DFT results

Calculations on a single adatom of Mo on W(110) with one quarter of its top-layer sites taken by Sb with r²SCAN+rVV10 (remark: the adatom is metastable, as it's lower once it enters or rearranges the surface; the added element's arrangement is assumed) yield a d(ad–W), shortest, most stable site of 2.42 Å, a height h at the preferred adsorption site, above the top atom of the clean surface of 0.80 Å, an atoms-in-molecules (AIM) charge at the lowest-energy site of -0.06 e and a Hirshfeld spin moment (absolute value) of the adsorbed atom at its global-minimum adsorption site of 0.00 μB.

Calculations on a Mo monomer on the bare WC(0001) surface with W termination with r²SCAN+rVV10 yield a nearest W neighbor distance in the transition-state geometry of the most favorable hop of 2.43 Å, an adatom height at the transition state of the easiest hop, relative to the clean surface's outermost atom of 1.91 Å, a Bader charge at the saddle point of the lowest-barrier hop of -0.12 e and an absolute Hirshfeld spin moment of the adatom at the saddle point of the easiest hop of 0.00 μB.